crystal  method  remark  upper limit of log10 k∞ (k∞ in s⁻¹) at 200 °C  upper limit of log10 k∞ (k∞ in s⁻¹) at 300 °C  upper limit of log10 k∞ (k∞ in s⁻¹) at 400 °C
gas-phase reaction AlMe2(NMe2) → AlMe(NMe2) + Me  a collision-limit estimate on r2SCAN-D4//PBE0-D3(BJ)  not checked against measurements  -17.3  -11.1  -6.7
gas-phase reaction YCl3(C2H4) → YCl3 + C2H4  a collision-limit estimate on PBE0-D3(BJ)  not checked against measurements  8.2  9.6  10.7